formula & symmetry & system & method & remark & formation energy relative to that of off-center Cl on Cu's site, at the 2a Cu site [eV] \\
\hline
CuAl & C2/m & Cl at a vacancy of Al near Al on Cu's site, replacing one 2a Cu atom, cell with β = 125° & r2SCAN meta-GGA & not checked against measurements & -0.38 \\